formula  space group  system  functional  remark  result
gaseous GaMe(SiMe3)⁻  -  singlet, anion of: methyl(trimethylsilyl)gallium  ωB97X-D3(BJ)  -  Ga partial atomic charge (Hirshfeld) -0.24 e; charge on the methyl ligand from Hirshfeld population analysis -0.35 e; Hirshfeld charge on the trimethylsilyl ligand -0.41 e
TiN(001)/m-HfO₂(010)/TiN(001) stack with 7.5 extra O atoms per nm²  -  Al on N's site (in the electrode's outer plane; nearest its centre are Al at 0.0 Å, O at 1.8 Å and N at 2.0 Å) in a stack  PBEsol on r2SCAN geometries  atoms' shifts narrowly missed their lab check; one small model of the interface; includes a wider rearrangement of the stack; atoms move off their sites  defect-induced initial-state ΔEB(O 1s) for one atom at a distance of 1.8 Å from the defect center 0.38 eV; defect-induced chemical shift of the nitrogen 1s binding energy (initial state, one atom, lower-valued of 2 environments at 2.0 Å from the defect centre) 0.05 eV; defect-induced initial-state N 1s binding-energy shift for one atom 2.0 Å from the defect center (higher-valued of 2 site types at that distance) 0.16 eV; defect-induced initial-state ΔEB(N 1s) for one atom at a distance of 2.1 Å from the defect center 0.02 eV; defect-induced initial-state ΔEB(N 1s) for one atom at a distance of 2.2 Å from the defect center 0.14 eV; defect-induced initial-state ΔEB(N 1s) for one atom at a distance of 2.3 Å from the defect center 0.83 eV
a-Ta₂O₅ (4.7 OH/nm²)  -  reaction [C4H9S]* + Ru(EtCp)2 → EtCp* + [C4H9S]Ru(EtCp) (Ru(EtCp)2 = bis(ethylcyclopentadienyl)ruthenium) at a full inhibitor layer of butanethiol (bound by BuSH + OH* → C4H9S* + H2O; 3.1 per nm²), cell footprint 1.27 nm², gas pressure set to 10 Pa  transition-state theory on HSE06-D3(BJ)//r2SCAN+rVV10  not checked against measurements; from a constrained structure, not a true saddle; one patch of a glass that a learned potential made; the separated products may be too high; the slab has a lower form; with estimated vibrations  log10(r_net / s⁻¹) per site at 150 °C, competing reactions neglected -30.4; log10(r_net / s⁻¹) per site at 250 °C, competing reactions neglected -25.0; log10(r_net / s⁻¹) per site at 350 °C, competing reactions neglected -21.4
the product complex of the gas-phase ligand exchange MoO2F2 + Al(CH3)3 → MoO2(CH3)F + Al(CH3)2F  -  singlet  ωB97X-D3(BJ)  -  entropy relative to the separated reactants at 298 K and 1 bar -172.6 J/(mol K); length of the additional O-Al bond between the two reactants 1.92 Å; Mayer bond index of the additional O–Al bond joining the two reactants 0.54; Hirshfeld charge of the first reactant fragment -0.08 e
a-InGaZnO₄ with 6.9 OH/nm²  -  reaction O-Sn(iPr)(NMe2)2* + H2O → O-Sn(iPr)(NMe2)(OH)* + HNMe2 (co-reactant's ligand exchange; following O-H* + Sn(iPr)(NMe2)3 → O-Sn(iPr)(NMe2)2* + HNMe2; the grafted Sn is bonded to two O of the surface), A = 1.16 nm² per surface cell  r2SCAN+rVV10  this method missed its lab check on barriers; one patch of a glass that a learned potential made  activation energy from the adsorbed state 0.71 eV; relative energy of the transition state (zero = separated reactants) -0.17 eV; reverse barrier from the adsorbed products 0.51 eV
θ-Al2O3  C2/m  Ge on Al's site next to a vacancy of Al, in the lowest form on its migration path  r2SCAN  not checked against measurements  relaxation volume (charge state -2, electron reservoir at the VBM) 1.9 Å3; V_rel (q = -2, EF = CBM) -12.5 Å3
HfO2/SiO2 on Si(110)  -  O atom (bonded to 2 Si at 1.59 Å with an angle of 146°; 1.9 Å into the amorphous SiO2 from the SiO2/HfO2 interface nearest the channel's upper face) in a stack  HSE06 ΔSCF  atoms' shifts narrowly missed their lab check; one small model of the interface  O 1s XPS chemical shift referenced to the mean line in the interior of the amorphous SiO₂ above the channel 0.33 eV
amorphous In-Ga-Zn-O (In:Ga:Zn = 2:1:3)  -  Zn atom (neighbours O at 1.95, 1.98, 2.01 and 2.06 Å; H at 1.88 Å; nearest metal Zn at 2.87 Å; 1.88 Å from the defect) at interstitial H (charge 0; as H on metal; nearest metals Zn at 1.8 Å, Zn at 1.9 Å, Zn at 2.6 Å, Ga at 2.6 Å and Zn at 3.0 Å)  HSE06 on r2SCAN geometries  a learned potential made the glass; the structure isn't a minimum in HSE06; this form is never the stable one in HSE06  atomic s spin population ρs in the PAW sphere -0.007 electrons; p-orbital spin population in the atom's PAW sphere 0.005 electrons; d contribution to the atomic spin moment inside the PAW sphere 0.036 electrons